Computed values

PBEsol run on RbLi2AcF6 (rubidium lithium actinium fluoride) (P4/mmm, #123) finished: volume = 12.2 Å3/atom
r2SCAN+rVV10 run on LiSrBi (Pnma) finished: εs = 17.7
the learned potential PET-MAD, at its own relaxed structure and not DFT's run on Li2ScP2 (lithium scandium phosphide) (P-3m1, #164) finished: equilibrium volume predicted by a machine-learned interatomic potential = 17.19 Å3/atom, MLIP formation energy (MLIP-relaxed structures) = -0.970 eV per atom, formation energy with respect to competing phases, with relaxations and energies from the same ML interatomic potential = 157 meV atom⁻¹
r2SCAN+rVV10 run on YH2Br (R-3m, #166) finished: VB1–VB2 splitting at the VBM = 1.98 eV, closest approach in energy of the next band to the lowest conduction band in the vicinity of the CBM = 0.35 eV, minimum VB1–VB2 splitting over states near the VBM = 1.63 eV, averaged effective mass of the heavier carrier type (electron or hole) = 0.84 m0, average effective mass m* of the heavier charge carrier relative to that of the lighter one = 2.91
r2SCAN+rVV10 run on Cs4BaI6 (cesium barium iodide) (Immm, #71) finished: formation enthalpy = -1.84 eV per atom
r2SCAN run on Al3Na4Si3O12I (P-43n, #218) finished: density ρ = 2.62 g/cm^3, energy relative to the most stable decomposition products = -28 meV atom⁻¹, cohesive energy Ec = 5.68 eV per atom
r2SCAN+rVV10 run on alpha-mercury diiodide (P4_2/nmc, #137) finished: formation enthalpy = -0.33 eV per atom [lab value: formation enthalpy -25.2 kcal/mol (coccinite, red form)]
r2SCAN, for the best-conducting or the mean polarisation run on Li2PtP (lithium platinum phosphide) (P6_3/mmc, #194), wavelength: 633, thickness: 10 finished: energy ħω_pl of the lowest plasma resonance (highest-conductivity or mean polarisation) = 17.80 eV
PBEsol run on Pt5InP (platinum indium phosphide) (P4/mmm, #123) finished: line resistivity at 8 nm linewidth and 300 K (square cross-section) = 32.7 micro-ohm cm
r2SCAN run on Tc2BeB2 (technetium beryllium boride) (P4/mbm, #127) finished: magnetic moment = 0.00 μB per atom
r2SCAN run on Li4PtH6 (lithium platinum hydride) (C2/m, #12) finished: magnetic moment = 0.00 μB per atom
r2SCAN+rVV10 run on BaPb2 (P-3m1) finished: formation enthalpy = -0.64 eV per atom
DD-r2SCANH with spin-orbit coupling run on CuScS2 (P3m1) finished: energy by which the lowest direct gap exceeds the band gap with the DD-r2SCANH functional = 0.73 eV
r2SCAN+rVV10 run on HgIn2S4 (R3m) finished: formation enthalpy = -0.54 eV per atom
r2SCAN, from the Fermi surface run on Zr3Ru2Rh4B6 (zirconium ruthenium rhodium boride) (P1, #1) finished: average unscreened plasma frequency = 1.61 eV
HSE06 run on Be2GeO4 (P-1) finished: volume = 9.4 Å3/atom
r2SCAN run on Ga2CaSbH2 (P1, #1) finished: calculated bandgap energy = 0.95 eV
r2SCAN run on ScMo3B6 (scandium molybdenum boride) (Amm2, #38) finished: volume = 9.6 Å3/atom
HSE06 run on CsNaLi3Cl5 (cesium sodium lithium chloride) (Amm2, #38) finished: calculated smallest direct gap = 6.41 eV
G0W0@r2SCAN (with r2SCAN's spin-orbit coupling added) run on K2NbSbO6 (Fm-3m) finished: calculated min. direct gap (G0W0, incl. SOC) = 4.53 eV, calculated difference between the direct and fundamental band gaps (G0W0+SOC) = 0.05 eV
r2SCAN run on intermetallic Rb2K5ZnSn (P-6m2, #187) finished: ρ(300 K) = 8.2 micro-ohm cm
isotropic Eliashberg theory in PBEsol run on intermetallic Nb5W (P4/mmm, #123) finished: isotropic Migdal–Eliashberg critical temperature = 8.1 K
r2SCAN, of the electrons alone, at long wavelengths run on lanthanum lutetium oxide (Pnma, #62) finished: real part of the refractive index = 2.090, birefringence magnitude = 0.053
PBEsol, from the optical spectrum run on CaTi2Al14Si6 (calcium titanium aluminum silicide) (Fd-3m, #227), wavelength: 555, thickness: 10 finished: intraband plasma frequency = 3.73 eV